Simulation summary

compound  symmetry  system  theory  result
tetragonal ordered Mg₀.₅Zn₀.₅Se  #115  antimony-on-magnesium substitution, an ordered alloy  DD-RSH-CAM  distance from the Sb atom to its nearest neighbour, Se (charge +3) 2.51 Å; displacement of the Sb atom from the lattice site (charge +3) 0.01 Å; distance from the Sb atom to its nearest neighbour, Se (charge +2) 2.61 Å; displacement of the Sb atom from the lattice site (charge +2) 0.01 Å; distance from the Sb atom to its nearest neighbour, Se (charge +1) 2.73 Å; displacement of the Sb atom from the lattice site (charge +1) 0.03 Å
rhombohedral Bi₂Se₃  #166  antimony-on-selenium substitution, on the 6c site with 3 Bi neighbours at a mean 2.85 Å  HSE06 hybrid DFT  distance from the Sb atom to its nearest neighbour, Se (charge +5) 2.56 Å; displacement of the Sb atom from the lattice site (charge +5) 1.53 Å; distance from the Sb atom to its nearest neighbour, Bi (charge -1) 2.97 Å; displacement of the Sb atom from the lattice site (charge -1) 0.41 Å